First-principles data

At the optB88-vdW//r2SCAN+rVV10 level, the reaction O-H* + MoCl5 → O-MoCl4* + HCl on amorphous Si2N2O with 1.7 NH2, 3.4 OH and 3.4 NH per nm² (1.18 nm² cell) (remark: r2SCAN+rVV10 missed its lab check on barriers; its edge-sharing tetrahedra may be unusually reactive; one patch of a glass that a learned potential made; the products lie above the transition state; the saddle may be that of another motion; the slab has a lower form) shows a transition-state energy (relative to the separated reactants) of -0.94 eV and a largest barrier from a minimum on the path itself of 1.12 eV. According to RPBE//r2SCAN+rVV10, the reaction MoCp2H2 → C10H11Mo* + H* (by C-H scission, with further changes of bonds; MoCp2H2 = bis(cyclopentadienyl)dihydridomolybdenum) on bare C54 TiSi₂(001) surface (1.57 nm² supercell) (remark: r2SCAN+rVV10 missed its lab check on barriers; a higher saddle may lie on the way; the slab has a lower form) has a transition-state energy (relative to the separated reactants) of 0.02 eV. At the rev-vdW-DF2//r2SCAN+rVV10 level, the reaction O-[C3H9Si]* + HfCp2Me2 → O-Hf(C5H5)2Me* + [C3H9Si]Me (HfCp2Me2 = bis(cyclopentadienyl)dimethylhafnium) at a full inhibitor layer of (dimethylamino)trimethylsilane (bound by SiMe3(NMe2) + H* → SiC3H9* + C2H7N; 2.8 per nm²) on amorphous SiO₂ with 4.1×10¹⁴ OH/cm² (1.45 nm² supercell) (remark: not checked against measurements; a higher saddle may lie on the way; from a constrained structure, not a true saddle; one patch of a glass that a learned potential made; the slab has a lower form) shows a transition-state energy (relative to the separated reactants) of 2.50 eV and an activation barrier (from the adsorbed state) of 3.00 eV. According to rev-vdW-DF2//r2SCAN+rVV10, the reaction N-H* + Hf(MeCp)2Me(OMe) → N-Hf(MeCp)2Me* + MeOH (Hf(MeCp)2Me(OMe) = methoxo(methyl)bis(methylcyclopentadienyl)hafnium) at a full inhibitor layer of acetic acid (bound by AcOH + NH2* → C2H3O2* + NH3; 4.3 per nm²), less one molecule per cell, on amorphous Si3N4 with 4.3 NH2 and 4.3 NH per nm² (1.16 nm² cell) (remark: not checked against measurements; a spectator ligand has slipped on or left its metal; its edge-sharing tetrahedra may be unusually reactive; one patch of a glass that a learned potential made; the slab has a lower form) has a transition-state energy (relative to the separated reactants) of 1.58 eV, an activation barrier (from the adsorbed state) of 2.53 eV, a shift of the transition-state energy by the inhibitor (inhibited less uninhibited surface, each at its best site) of 1.50 eV, a reaction energy (from the separated reactants to the adsorbed products) of 1.30 eV and a reaction energy (from the separated reactants to the separated products) of 1.66 eV. At the rev-vdW-DF2//r2SCAN+rVV10 level, the reaction O-H* + Hf(NMe2)4 → O-Hf(NMe2)3* + HNMe2 (Hf(NMe2)4 = tetrakis(dimethylamido)hafnium) at a full inhibitor layer of 3-hexyne (bound by hexyne + H* → C6H11*; 2.7 per nm²) on amorphous TiO₂ with 4.1×10¹⁴ OH/cm² (1.46 nm² supercell) (remark: not checked against measurements; an unconfirmed saddle; one patch of a glass that a learned potential made) shows a transition-state energy (relative to the separated reactants) of 0.56 eV, an activation barrier (from the adsorbed state) of 1.08 eV and a shift of the transition-state energy by the inhibitor (inhibited less uninhibited surface, each at its best site) of 2.32 eV. At the rev-vdW-DF2//r2SCAN+rVV10 level, the reaction [C4H4N]* + HfCl4 → Cl* + [C4H4N]HfCl3 at a full inhibitor layer of pyrrole (bound by pyrrole + OH* → C4H4N* + H2O; 3.3 per nm²), less one molecule per cell, on amorphous HfO₂ with 6.7×10¹⁴ OH/cm² (1.19 nm² supercell) (remark: not checked against measurements; from a constrained structure, not a true saddle; one patch of a glass that a learned potential made; the products lie above the transition state) shows a transition-state energy (relative to the separated reactants) of -0.68 eV. According to rev-vdW-DF2//r2SCAN+rVV10, the reaction [C5H7O2]* + Mo(NtBu)2(NMe2)2 → NMe2* + [C5H7O2]Mo(NtBu)2(NMe2) (Mo(NtBu)2(NMe2)2 = bis(tert-butylimido)bis(dimethylamido)molybdenum) at a full inhibitor layer of acetylacetone (enol) (bound by Hacac + OH* → C5H7O2* + H2O; 3.6 per nm²) on amorphous Al2O3 with 7.2 OH per nm² (1.11 nm² cell) (remark: not checked against measurements; a lower path may exist; from a constrained structure, not a true saddle; one patch of a glass that a learned potential made; the slab has a lower form) has a transition-state energy (relative to the separated reactants) of 5.66 eV. At the rev-vdW-DF2//r2SCAN+rVV10 level, the reaction [C5H4N]* + Ru(dmbd)(CO)3 → [C5H4N]Ru(dmbd)(CO)2* + CO (Ru(dmbd)(CO)3 = tricarbonyl(2,3-dimethylbutadiene)ruthenium) at a full inhibitor layer of pyridine (bound by pyridine → C5H4N* + ½ H2; 4.5 per nm²), less one molecule per cell, on clean TiN(100) (1.78 nm² supercell) (remark: not checked against measurements; from a constrained structure, not a true saddle) shows a transition-state energy (relative to the separated reactants) of 3.90 eV.